Computed values

WC gives fluorite magnesium fluoride in No. 225 a theoretical E_g of 6.07 eV. When MgF2 (P42/mnm) is measured, the band gap is 12.2 eV.